Sc3Al2N5 in C2/m (-1.5% biaxial strain in the (100) plane) was studied in GGA-PBEsol (remark: doubtful: the gap is so narrow that the bands may be inverted), where its electron effective mass equals 0.28 electron masses. rock-salt MgO was studied in PBE+D3, where its electron effective mass equals 0.34 electron masses. the barium strontium zirconium oxide BaSrZr2O6 in P4/mmm was studied in r²SCAN, where its electron effective mass equals 0.52 electron masses. Within GGA-PBE, Zn3Al2O6 in R3m is found to have an electron effective mass of 0.30 electron masses. Within r²SCAN, rutile (TiO2) (ε_[001] = -0.8%, uniaxial) (remark: doubtful) is found to have an electron effective mass of 0.87 electron masses. Experimentally, unstrained TiO2 (anatase, I41/amd) has an electron mass of 1 m_e (single crystal). Within GGA-PBEsol, the iron magnesium sulfide FeMg3S8 in R-3 (under biaxial strain of -4.5% in the (11-20) plane, other dimensions fixed) (remark: doubtful: the gap is so narrow that the bands may be inverted) is found to have an electron effective mass of 1.63 electron masses. Within r²SCAN, the strontium zirconium titanium oxide Sr3ZrTi2O9 in Cmmm is found to have an electron effective mass of 0.67 electron masses. Within GGA-PBEsol, GeSi4C5 in P3m1 (same cell size and shape as SnSi4C5) is found to have an electron effective mass of 0.34 electron masses.